| Formula | Space group | Case | Functional | Calculated Eg [eV] | measured |
|---|---|---|---|---|---|
| Al₄InP₅ | No. 160 | (112̄0) facet, 7.8 Å thick film | HSE03 | 1.9 | - |
| trigonal Se | P3121 | - | HSE06+D3(BJ) | 1.6 | band gap 1.75 eV (hexagonal, approximate value, optical) |
| AlAs₅Ga₂In₂ | No. 160 | (112̄0) facet, 8.3 Å thick film | PBEsol | 1.0 | - |
| Tl2ScAlF8 | I4/mmm | - | PBEsol | 4.3 | - |